Simulation summary

[TASK] lead zirconate (#167): median energy of optical excitations = 7.731 eV
[HSE12] V2Se3SH2 (Pm): median energy of optical excitations = 4.364 eV
[HSE06] K3Na3Cd3Sn2PbS12 (C2): median energy of optical excitations = 6.793 eV
[mBJ] Zn4As5P3 (P1): median energy of optical excitations = 4.759 eV